| crystal | space group | case | theory | remark | result |
|---|---|---|---|---|---|
| Ba2ZrS2Te2 | I4/mmm, no. 139 | - | r2SCAN | - | calculated widest DOS gap near the Fermi level E_F 0.291 eV; calculated highest occupied to lowest unoccupied eigenvalue gap 0.291 eV |
| TiRuAl2 | F-43m, no. 216 | neutral Ti on the Ru site, 32 atoms per supercell | r2SCAN | doubtful: the moment doesn't fit the electron count, so bands are partly filled on this k-mesh | calculated highest occupied to lowest unoccupied eigenvalue gap 0.000 eV |